- Na2CdGeS4 (I-4, no. 82): r2SCAN with spin–orbit coupling valence spin splitting 0.00 meV, conduction spin splitting 0.00 meV
- Ca4N2Te (Cmcm, no. 63): r2SCAN with spin–orbit coupling valence spin splitting 0.00 meV, valence spin splitting coefficient α 0.00 eV Å, conduction spin splitting 0.00 meV, conduction spin splitting coefficient α 0.00 eV Å
- Rb2KPaS4 (P2/m): r2SCAN with spin–orbit coupling valence spin splitting 0.00 meV, valence spin splitting coefficient α 0.00 eV Å, conduction spin splitting 0.00 meV, conduction spin splitting coefficient α 0.00 eV Å
- NaCa3Sb2H (Immm, no. 71): r2SCAN with spin–orbit coupling valence spin splitting 0.00 meV, valence spin splitting coefficient α 0.00 eV Å, conduction spin splitting 0.00 meV, conduction spin splitting coefficient α 0.00 eV Å
- SrReO4Cl (C2/m): r2SCAN with spin–orbit coupling valence spin splitting 0.00 meV, valence spin splitting coefficient α 0.00 eV Å, conduction spin splitting 0.00 meV, conduction spin splitting coefficient α 0.00 eV Å
- Cs2SrSnBr6 (P4/mmm, no. 123): r2SCAN with spin–orbit coupling valence spin splitting 0.00 meV, valence spin splitting coefficient α 0.00 eV Å, conduction spin splitting 0.00 meV, conduction spin splitting coefficient α 0.00 eV Å
- Cs2Rb3Br3F2 (I4/mmm, no. 139): r2SCAN with spin–orbit coupling valence spin splitting 0.00 meV, valence spin splitting coefficient α 0.00 eV Å, conduction spin splitting 0.00 meV, conduction spin splitting coefficient α 0.00 eV Å
- NaBeN (Cmce): r2SCAN with spin–orbit coupling valence spin splitting 0.00 meV, valence spin splitting coefficient α 0.00 eV Å, conduction spin splitting 0.00 meV, conduction spin splitting coefficient α 0.00 eV Å
- BaSrHgSn (F-43m, no. 216): r2SCAN with spin–orbit coupling valence spin splitting 29 meV, conduction spin splitting 120 meV, conduction spin splitting coefficient α 3.0 eV Å
- RbInAl2Br8 (R-3, no. 148): r2SCAN with spin–orbit coupling valence spin splitting 0.00 meV, valence spin splitting coefficient α 0.00 eV Å, conduction spin splitting 0.00 meV, conduction spin splitting coefficient α 0.00 eV Å
- NaZn3F7 (C2/c): r2SCAN with spin–orbit coupling valence spin splitting 0.00 meV, valence spin splitting coefficient α 0.00 eV Å, conduction spin splitting 0.00 meV, conduction spin splitting coefficient α 0.00 eV Å
- K3Na3ZnF8 (R-3m, no. 166): r2SCAN with spin–orbit coupling valence spin splitting 0.00 meV, valence spin splitting coefficient α 0.00 eV Å, conduction spin splitting 0.00 meV, conduction spin splitting coefficient α 0.00 eV Å
- RbLa2Br7 (Cmmm, no. 65): r2SCAN with spin–orbit coupling valence spin splitting 0.00 meV, valence spin splitting coefficient α 0.00 eV Å, conduction spin splitting 0.00 meV, conduction spin splitting coefficient α 0.00 eV Å
- SrSb2F12 (C2): r2SCAN with spin–orbit coupling valence spin splitting 0.00 meV, conduction spin splitting 0.00 meV
- KThCl5 (C2/c, no. 15): r2SCAN with spin–orbit coupling valence spin splitting 0.00 meV, valence spin splitting coefficient α 0.00 eV Å, conduction spin splitting 0.00 meV, conduction spin splitting coefficient α 0.00 eV Å
- CaGeSe2 (P4/mmm, no. 123): r2SCAN with spin–orbit coupling valence spin splitting 0.00 meV, valence spin splitting coefficient α 0.00 eV Å, conduction spin splitting 0.00 meV, conduction spin splitting coefficient α 0.00 eV Å
- La2WO6 (C2/c): r2SCAN with spin–orbit coupling valence spin splitting 0.00 meV, valence spin splitting coefficient α 0.00 eV Å, conduction spin splitting 0.00 meV, conduction spin splitting coefficient α 0.00 eV Å
- KPtPaS3 (Cmcm, no. 63): r2SCAN with spin–orbit coupling valence spin splitting 0.00 meV, valence spin splitting coefficient α 0.00 eV Å, conduction spin splitting 0.00 meV, conduction spin splitting coefficient α 0.00 eV Å
- RbLiCeCl6 (P-31c, no. 163): r2SCAN with spin–orbit coupling valence spin splitting 0.00 meV, valence spin splitting coefficient α 0.00 eV Å, conduction spin splitting 0.00 meV, conduction spin splitting coefficient α 0.00 eV Å
- Sr3BiAs (P21/c): r2SCAN with spin–orbit coupling valence spin splitting 0.00 meV, valence spin splitting coefficient α 0.00 eV Å, conduction spin splitting 0.00 meV, conduction spin splitting coefficient α 0.00 eV Å
- Rb3AcU2O9 (P-3m1, no. 164): r2SCAN with spin–orbit coupling valence spin splitting 0.00 meV, valence spin splitting coefficient α 0.00 eV Å, conduction spin splitting 0.00 meV, conduction spin splitting coefficient α 0.00 eV Å
- HgCdS2 (Pna21, no. 33): r2SCAN with spin–orbit coupling valence spin splitting 0.00 meV, valence spin splitting coefficient α 0.09 eV Å, conduction spin splitting 0.00 meV
- PbGaF5 (C2/c, no. 15): r2SCAN with spin–orbit coupling valence spin splitting 0.00 meV, valence spin splitting coefficient α 0.00 eV Å, conduction spin splitting 0.00 meV, conduction spin splitting coefficient α 0.00 eV Å
- KPaO2Se (P4mm): r2SCAN with spin–orbit coupling valence spin splitting 0.00 meV, conduction spin splitting 0.00 meV